Task: estimate the r2SCAN result for Ba₂O₁₀Ru₃ in C2/m.
Answer: bulk elastic modulus 64 GPa

Q: What does r2SCAN+rVV10 give for Al₁₀MgO₁₆ in R3m?
A: The bulk elastic modulus is 211 GPa.

In the lab, InP (cubic, F-43m) shows a bulk modulus of 71 GPa.
Task: estimate the r2SCAN result for wurtzite indium phosphide in P6₃mc.
Answer: bulk elastic modulus 68 GPa

Task: estimate the r2SCAN result for Co₃Ga₈Y₃ in Immm.
Answer: bulk elastic modulus 98 GPa

Q: What does r2SCAN give for AlW₂ in I4/mmm?
A: The bulk elastic modulus is 228 GPa.

Q: What does r2SCAN+U give for AgCu₂F₆ in C2/m?
A: The bulk elastic modulus is 67 GPa.

Task: estimate the r2SCAN+rVV10 result for CsNaSe in P4/nmm.
Answer: bulk elastic modulus 22 GPa

Q: What does r2SCAN+U give for Ni₂O₉V₄ in Cc?
A: The bulk elastic modulus is 211 GPa.

Q: What does PBEsol give for GaO₃Sn in P3̄1m?
A: The bulk elastic modulus is 100 GPa.

Task: estimate the r2SCAN result for phospham in P2₁2₁2₁.
Answer: bulk elastic modulus 67 GPa

Task: estimate the r2SCAN+rVV10 result for Cd₅S₄Te in P3m1.
Answer: bulk elastic modulus 57 GPa

Task: estimate the r2SCAN+rVV10 result for Ba₂O₇Sb₂ in Imma.
Answer: bulk elastic modulus 144 GPa